- SnO$_2$ (tin dioxide) (P4$_2$/mnm), rutile-type, (110)[001] shear, all other stress components relaxed: r2SCAN volume strain ε$_V$ under 21% applied shear strain 1.4 %, volume strain ε$_V$ under 24.5% applied shear strain 1.9 %, volume strain ε$_V$ under 28% applied shear strain 2.6 %, volume strain ε$_V$ under 31.5% applied shear strain 3.3 %
- RuO$_2$ (ruthenium(IV) oxide) (P4$_2$/mnm), S in an interstitial position, most stable site, S next to 3 O, host Ru displaced off the lattice sites: r2SCAN (remark: run without spin, though r2SCAN would give the crystal moments) smallest ħω of the three localized S modes in a rigid host lattice 75 meV, second-lowest of the three local vibrational mode energies of S (host atoms fixed) 82 meV, highest vibrational mode energy ħω of S (host atoms fixed) 85 meV
- pristine TiN (100) facet, Br atom (bonded to Ti of the surface; one of 2 alike) of reacted Br2 (split into 2 × Br (on Ti)), adsorbed at an areal density of 0.86/nm²: RPBE ΔSCF on r2SCAN+rVV10 geometries (remark: not checked against measurements; other products may be lower) Br 3d5/2 XPS BE shift (ref. Br bonded to Br in Br$_2$ gas, adsorbate-free surface WF added) -6.36 eV
- M-phase (P21/c) HfO$_2$ ($\bar{1}$11) film with 6 layers of metal ions and vacuum on both sides, 2 × 1 lateral supercell, no passivation, Y_Hf ×2 and V_O ×1 per 87 Å² cell, dopants in the outermost cation plane: r2SCAN on r2SCAN+rVV10 geometries (remark: the same calculation in r2SCAN+rVV10 missed its lab check) segregation energy of Y dopants from mid-film sites (negative if energetically favourable) -1.267 eV per Y